We ran PET-OMat-S (machine-learned potential) on the neutral Vac_{Si} defect (next to 1 Si) in Ba5Si3 [P4/ncc, no. 130] (32-atom simulation cell, Si-rich chemical potentials) and found that its defect formation enthalpy ΔHf is 1.3 eV. We ran DFT (PBEsol) on the (1 1 0) facet of ruthenium (Ru) [Fm-3m, no. 225] (d_slab = 9.4 Å) (remark: doubtful: it includes the strain energy of another functional's geometry) and found that its specific surface energy is 3.3 J/m2.